With PBEsol, we obtain for RbCoGaF<sub>6</sub> (P-31c) a net magnetization of 0.33 μB/atom.
Calculations on Lu<sub>3</sub>TiO (Pm-3m) with TM yield a net magnetization of 0.40 μB/atom.